Calculated properties

Pr₄Sc₅Rh₇O₂₄ [P2₁/c] by r2SCAN (remark: 4f levels left out) -> computed VBM–CBM gap 1.05 eV
Y₈C₃I₁₀ [C2/m] by r2SCAN+rVV10 -> formation enthalpy -1.29 eV/atom